Simulation summary

Al3Sc in Pm-3m, L12 structure, in compression along [110], other stresses relaxed by DFT-r2SCAN → true compressive stress at 0.8% compression 1.64 GPa, true compressive stress at 2% compression 4.28 GPa, true compressive stress at 4% compression 9.18 GPa, true compressive stress at 6% compression 15.2 GPa, true compressive stress at 8% compression 22.4 GPa, true compressive stress at 10% compression 30.6 GPa
NbN in Fm-3m, in compression along [111], other stresses relaxed by DFT-r2SCAN (remark: in r2SCAN the structure is unstable, or nearly so, even before it's strained) → true compressive stress at 12% compression 32.3 GPa, true compressive stress at 14% compression 34.6 GPa, true compressive stress at 16% compression 36.0 GPa, true compressive stress at 17.3% compression 36.5 GPa, true compressive stress at 18% compression 36.5 GPa, true compressive stress at 19% compression 35.6 GPa
GeTe in R3m, polar rhombohedral structure, in compression along [10-10], other stresses relaxed by RPBE → true compressive stress at 0.8% compression 0.47 GPa, true compressive stress at 2% compression 1.14 GPa, true compressive stress at 4% compression 2.24 GPa, true compressive stress at 6% compression 3.15 GPa, true compressive stress at 8% compression 3.69 GPa, true compressive stress at 8.5% compression 3.60 GPa
AlAs in #216, under uniaxial compression along [111], all other stress components relaxed by RPBE → true compressive stress at 12% compression 14.3 GPa, true compressive stress at 14% compression 16.4 GPa, true compressive stress at 16% compression 18.2 GPa, true compressive stress at 18% compression 19.7 GPa
CdTe in #216, under uniaxial compression along [100], all other stress components relaxed by DFT-PBEsol → true compressive stress at 12% compression 1.94 GPa, true compressive stress at 14% compression 2.10 GPa, true compressive stress at 16% compression 2.20 GPa, true compressive stress at 18% compression 2.31 GPa, true compressive stress at 20% compression 2.38 GPa, true compressive stress at 22% compression 2.46 GPa
Al<sub>2</sub>Pt in #225, CaF2-type, [100] compression, all other stresses relaxed to zero by DFT-PBEsol → true compressive stress at 0.8% compression 0.79 GPa, true compressive stress at 2% compression 2.02 GPa, true compressive stress at 4% compression 4.33 GPa, true compressive stress at 6% compression 7.29 GPa, true compressive stress at 8% compression 10.7 GPa, true compressive stress at 10% compression 14.5 GPa